DFT results

With rev-vdW-DF2, we obtain for an ordered monolayer of the carboxylic acid C5H10O2 (R-COOH → RCOO* + ½ H2, R = butyl) on bare Cu(110) surface (surface density 4.46 molecules per nm², 2 in each cell) (remark: not checked against measurements) a bare-surface work function Φ0 of 4.72 eV. Calculations on the B_{Mg}-B_{Mg} associate in periclase (MgO) (charge +2, Ci symmetry, local vibrational mode: the highest of 8, shared by the defect's B and B) with RPBE at r²SCAN's lattice (remark: its lab check passed, but had no case like this) yield a harm. freq. of 1192 cm-1. Calculations on an ordered monolayer of the silanetriol C18H40O3Si (O-H* + R-Si(OH)3 → O-Si(OH)2R* + H2O, R = octadecyl) on Si(111), with one OH on each top Si atom (3.13 molecules per nm², 2 per cell) with optB88-vdW on rev-vdW-DF2 geometries (remark: not checked against measurements; the silanes aren't cross-linked) yield a monolayer formation energy per molecule from the uncoated substrate and the vapor (negative values favorable) of -3.13 eV. With ωB97M-V//r²SCAN+rVV10, we obtain for the etch step *Ga + *OH + HCl(g) → *Ga-Cl + H2O(g) (HCl turning OH into H2O) on OH-on-Ga, H-on-As terminated GaAs(110) at one adsorbate per top atom (1.35 nm² slab cell) (remark: not checked against measurements; the surface is metastable, as it has a lower form) a reaction energy at infinite separation of both reactants and products of -0.84 eV, an energy of reaction from the isolated reactants to the adsorbed products, without desorption of -1.24 eV and an energy change on desorption of the gaseous product of 0.40 eV. Calculations on the band of the C-H stretch of CH3 bonded to N (the lower in wavenumber of 2 such; one mode per cell) at the reacting site after the step SiMe3(NMe2) → SiMe3* + NMe2* on clean monoclinic ZrO2(-111) surface (1.3 nm² per periodic cell) with rev-vdW-DF2 (remark: such values missed their lab check in r2SCAN+rVV10; the product may have lower forms) yield a harm. freq. of 2691 cm-1. Calculations on the band of the symmetric Si-O stretch of O bonded to two Si (mixed with the skeletal bend at Si bonded to C, Cl and two O; the higher in wavenumber of 2 such; 3 modes per cell) at the reacting site after the step O-H* + O-Si(nPr)Cl2* → (O)2Si(nPr)Cl* + HCl (earlier: Si(nPr)Cl3 binds at O-H and loses Cl as HCl) on a-SiO2 (4.1 OH/nm²) (1.5 nm² per periodic cell) with DFT (PBEsol) (remark: not checked against measurements; one small patch, and a learned potential made the glass; the product may have lower forms; less sure, as it couples to atoms that were held; rough, from few k-points) yield a sum of the two in-plane components of the infrared intensity per cell of 130 km/mol. Calculations on the reaction CBr4(g) → CBr3* + Br* (dissociative adsorption; CBr3 goes to the In atom and Br to the N atom) at two bonded surface atoms (bare In and bare N) on clean InN(10-10) (1.61 nm² cell) with r²SCAN+rVV10 (remark: not checked against measurements) yield an adsorption energy prior to reaction, negative for binding of -1.29 eV and a ΔE_rxn from the separated reactants to the product of -2.04 eV. Calculations on an In atom (bonded to 5 O at 2.05 to 2.30 Å) in amorphous In2O3 (defect-free, quenched sample 5) with LAK on r²SCAN geometries (remark: such values missed their lab check, which had only other elements; a learned potential made the glass) yield a C_Q (e²qQ/h) of ¹¹⁵In of 255 MHz.